Calculated properties

crystal; symmetry; system; theory; mean atomic volume [Å³/atom]
Pb3HgTe4; P-1; P-1 order; PET-OMat-S (machine-learned potential); 35
CdHgZn2S4; C2; -; GGA-PBEsol; 22